Simulation summary

An interstitial Pd atom (Pd<sub>i</sub>) in ordered InAs<sub>0.25</sub>P<sub>0.75</sub> (space group P-43m) (atomically ordered alloy) was studied in DD-RSH-CAM (remark: a lower state may be missing; this method missed its lab check on levels), where its ZPL energy for electron capture by the +1 charge state equals 1.02 eV.
Within hybrid DFT (HSE06), Ag substituting for Li (Ag<sub>Li</sub>) in ferroelectric LN (remark: a less sure level; a charge may not be stable) is found to have a ZPL energy for electron capture by the +1 charge state of 3.37 eV, a reorganization energy for electron capture by the q = +1 defect of 1.39 eV, an average phonon energy ⟨ħω⟩ for electron trapping at a defect of charge +1 of 59 meV, a lower bound to the Huang-Rhys S factor for electron capture at a centre in charge state +1 of 23.4, a classical barrier for electron capture by multiphonon emission at a center of charge +1 of 0.70 eV and a luminescence band maximum for radiative capture of an electron by the defect with charge +1 of 1.98 eV.
K incorporated on the Zn sublattice in sphalerite zinc selenide was studied in DD-RSH-CAM (remark: a charge may not be stable; this method missed its lab check on levels), where its ZPL energy for electron capture by the 0 charge state equals 2.14 eV, its reorganization energy for electron capture by the q = 0 defect equals 0.54 eV, its average phonon energy ⟨ħω⟩ for electron trapping at a defect of charge 0 equals 20 meV, its classical barrier for electron capture by multiphonon emission at a center of charge 0 equals 1.19 eV, its luminescence band maximum for radiative capture of an electron by the defect with charge 0 equals 1.60 eV and its photoluminescence linewidth at 300 K for recombination of a conduction-band electron with the defect in charge state 0 equals 0.40 eV.
Ba on Al's site in GaAl3P4 (space group P-43m) (an ordered alloy) was studied in hybrid DFT (HSE06) (remark: a lower state may be missing; not checked against measurements), where its ZPL energy for electron capture by the 0 charge state equals 1.25 eV, its reorganization energy for electron capture by the q = 0 defect equals 0.21 eV, its average phonon energy ⟨ħω⟩ for electron trapping at a defect of charge 0 equals 36 meV, its classical barrier for electron capture by multiphonon emission at a center of charge 0 equals 1.29 eV, its luminescence band maximum for radiative capture of an electron by the defect with charge 0 equals 1.04 eV and its photoluminescence linewidth at 300 K for recombination of a conduction-band electron with the defect in charge state 0 equals 0.26 eV.
Within DD-RSH-CAM, Ba substituting for Ga (Ba<sub>Ga</sub>) in ordered Ga<sub>0.75</sub>Al<sub>0.25</sub>P (space group P-43m) (atomically ordered alloy) (remark: this method missed its lab check on levels) is found to have a ZPL energy for electron capture by the 0 charge state of 1.29 eV, a reorganization energy for electron capture by the q = 0 defect of 0.29 eV, an average phonon energy ⟨ħω⟩ for electron trapping at a defect of charge 0 of 22 meV, a classical barrier for electron capture by multiphonon emission at a center of charge 0 of 0.87 eV, a luminescence band maximum for radiative capture of an electron by the defect with charge 0 of 1.00 eV and a photoluminescence linewidth at 300 K for recombination of a conduction-band electron with the defect in charge state 0 of 0.30 eV.
Rh substituting for Zn (Rh<sub>Zn</sub>) in ordered ZnSe<sub>0.25</sub>S<sub>0.75</sub> (space group P-43m) (atomically ordered alloy) was studied in r2SCAN with HSE06 band edges, where its ZPL position for hole capture by a center of charge -1 equals 2.19 eV, its reorganization energy for hole capture by the q = -1 defect equals 0.42 eV, its average vibrational quantum for hole capture by a center of charge -1 equals 23 meV, its lower bound on the electron–phonon coupling strength (Huang–Rhys S) for hole capture at defect charge -1 equals 18.0, its classical hole capture barrier (q = -1) equals 1.86 eV and its luminescence band width at 300 K for capture of a hole by the defect with charge -1 equals 0.36 eV.
Within DD-RSH-CAM, Au on Mo's site in 2H-MoSe2 (space group P63/mmc) is found to have a ZPL energy for electron capture by the 0 charge state of 0.79 eV, a reorganization energy for electron capture by the q = 0 defect of 0.16 eV, an average phonon energy ⟨ħω⟩ for electron trapping at a defect of charge 0 of 16 meV, a lower bound to the Huang-Rhys S factor for electron capture at a centre in charge state 0 of 10.0, a classical barrier for electron capture by multiphonon emission at a center of charge 0 of 0.61 eV and a luminescence band maximum for radiative capture of an electron by the defect with charge 0 of 0.63 eV.
An interstitial Ti atom (Ti<sub>i</sub>) in Al<sub>7</sub>BN<sub>8</sub> (space group Cm) (atomically ordered alloy) was studied in DD-RSH-CAM (remark: a lower state may be missing; the guest may have taken a host atom's site; this method missed its lab check on levels), where its ZPL position for hole capture by a center of charge +1 equals 3.28 eV, its reorganization energy for hole capture by the q = +1 defect equals 0.83 eV, its average vibrational quantum for hole capture by a center of charge +1 equals 84 meV, its lower bound on the electron–phonon coupling strength (Huang–Rhys S) for hole capture at defect charge +1 equals 9.9, its classical hole capture barrier (q = +1) equals 1.81 eV and its emission peak energy for radiative hole capture in charge state +1 equals 2.45 eV.
Pd substituting for Te (Pd<sub>Te</sub>) in α-tellurium dioxide was studied in hybrid DFT (HSE06), where its ZPL energy for electron capture by the -1 charge state equals 2.90 eV, its reorganization energy for electron capture by the q = -1 defect equals 1.15 eV, its average phonon energy ⟨ħω⟩ for electron trapping at a defect of charge -1 equals 56 meV, its lower bound to the Huang-Rhys S factor for electron capture at a centre in charge state -1 equals 20.7, its classical barrier for electron capture by multiphonon emission at a center of charge -1 equals 0.67 eV and its luminescence band maximum for radiative capture of an electron by the defect with charge -1 equals 1.75 eV.
Ca substituting for Al (Ca<sub>Al</sub>) in ordered Ga<sub>0.125</sub>Al<sub>0.875</sub>N (space group Cm) (ordered-alloy cell, site 2a, N coordination number 4, mean interatomic distance to these N atoms 1.90 Å) was studied in hybrid DFT (HSE06) (remark: a lower state may be missing; not checked against measurements), where its ZPL energy for electron capture by the 0 charge state equals 4.28 eV, its reorganization energy for electron capture by the q = 0 defect equals 0.78 eV, its average phonon energy ⟨ħω⟩ for electron trapping at a defect of charge 0 equals 75 meV, its lower bound to the Huang-Rhys S factor for electron capture at a centre in charge state 0 equals 10.4, its classical barrier for electron capture by multiphonon emission at a center of charge 0 equals 3.93 eV and its luminescence band maximum for radiative capture of an electron by the defect with charge 0 equals 3.50 eV.
Within r2SCAN+rVV10 with HSE06 band edges, Pt substituting for Cd (Pt<sub>Cd</sub>) in cadmoselite (cadmium selenide) is found to have a ZPL energy for electron capture by the +1 charge state of 0.95 eV, a reorganization energy for electron capture by the q = +1 defect of 0.28 eV, an average phonon energy ⟨ħω⟩ for electron trapping at a defect of charge +1 of 16 meV, a lower bound to the Huang-Rhys S factor for electron capture at a centre in charge state +1 of 17.0, a classical barrier for electron capture by multiphonon emission at a center of charge +1 of 0.41 eV and a photoluminescence linewidth at 300 K for recombination of a conduction-band electron with the defect in charge state +1 of 0.29 eV.
Vanadium substituting for Hf in zircon-type hafnium orthosilicate was studied in r2SCAN with HSE06 band edges (remark: this method missed its lab check on levels), where its ZPL energy for electron capture by the 0 charge state equals 4.33 eV, its reorganization energy for electron capture by the q = 0 defect equals 1.23 eV, its average phonon energy ⟨ħω⟩ for electron trapping at a defect of charge 0 equals 67 meV, its lower bound to the Huang-Rhys S factor for electron capture at a centre in charge state 0 equals 18.3, its classical barrier for electron capture by multiphonon emission at a center of charge 0 equals 1.94 eV and its photoluminescence linewidth at 300 K for recombination of a conduction-band electron with the defect in charge state 0 equals 0.73 eV.
Within DD-RSH-CAM, Re on Sc's site in cubic Sc2O3 (space group Ia-3) (on the 8a site with 6 O neighbours at a mean 2.12 Å) is found to have a ZPL energy for electron capture by the +2 charge state of 4.51 eV, a reorganization energy for electron capture by the q = +2 defect of 1.12 eV, an average phonon energy ⟨ħω⟩ for electron trapping at a defect of charge +2 of 87 meV, a lower bound to the Huang-Rhys S factor for electron capture at a centre in charge state +2 of 12.9, a classical barrier for electron capture by multiphonon emission at a center of charge +2 of 2.55 eV and a luminescence band maximum for radiative capture of an electron by the defect with charge +2 of 3.38 eV.
Na substituting for Dy (Na<sub>Dy</sub>) in bixbyite dysprosia (8a site, CN = 6 (O), d<sub>avg</sub> = 2.28 Å) was studied in r2SCAN with HSE06 band edges + a polaron self-interaction correction, where its ZPL energy for electron capture by the -1 charge state equals 3.98 eV, its reorganization energy for electron capture by the q = -1 defect equals 1.10 eV, its average phonon energy ⟨ħω⟩ for electron trapping at a defect of charge -1 equals 45 meV, its lower bound to the Huang-Rhys S factor for electron capture at a centre in charge state -1 equals 24.3, its classical barrier for electron capture by multiphonon emission at a center of charge -1 equals 1.89 eV and its photoluminescence linewidth at 300 K for recombination of a conduction-band electron with the defect in charge state -1 equals 0.63 eV.
Within DD-RSH-CAM, interstitial Fe in Al4Sb3As (space group P-43m) (an ordered alloy) (remark: a lower state may be missing; a less sure level; this method missed its lab check on levels) is found to have a ZPL position for hole capture by a center of charge +1 of 0.81 eV, a reorganization energy for hole capture by the q = +1 defect of 0.14 eV, an average vibrational quantum for hole capture by a center of charge +1 of 37 meV, a lower bound on the electron–phonon coupling strength (Huang–Rhys S) for hole capture at defect charge +1 of 3.8, a classical hole capture barrier (q = +1) of 0.81 eV and an emission peak energy for radiative hole capture in charge state +1 of 0.67 eV.
Ag substituting for Zr (Ag<sub>Zr</sub>) in ordered Hf<sub>0.5</sub>Zr<sub>0.5</sub>O<sub>2</sub> (space group P2<sub>1</sub>) (atomically ordered alloy) was studied in r2SCAN with HSE06 band edges, where its ZPL position for hole capture by a center of charge -3 equals 2.94 eV, its reorganization energy for hole capture by the q = -3 defect equals 0.88 eV, its average vibrational quantum for hole capture by a center of charge -3 equals 56 meV, its lower bound on the electron–phonon coupling strength (Huang–Rhys S) for hole capture at defect charge -3 equals 15.7, its classical hole capture barrier (q = -3) equals 1.20 eV and its luminescence band width at 300 K for capture of a hole by the defect with charge -3 equals 0.59 eV.